Q: What does DFT-PBEsol give for the (11-20) surface of MgGePAs (R3m) (4.0 Å film)?
A: The electron affinity is 4.3 eV.

Task: estimate the DFT-PBE result for monoclinic ordered Hf₀.₅Ti₀.₅Si₂ (P2/c).
Answer: lattice constant a 6.082 Å, lattice constant b 4.932 Å and lattice constant c 6.086 Å